DFT results

Q: What does r²SCAN give for the (010) surface of ScHf2TaO8 (Immm)?
A: The ionization potential is 7.75 eV.

Q: What does r2SCAN+rVV10 give for SnONH(100) surface (Pnma, #62)?
A: The ionization potential is 5.83 eV.